Calculated properties

- InTi₄, (010) thin film, ~8 Å thick ({001} of the parent tetragonal lattice), outermost In replaced by Tl: DFT-PBEsol work function 4.01 eV